1. C1 Cd1 Zr3 (#221): DFT (PBEsol) intrinsic resistivity at 300 K 32.7 uOhm cm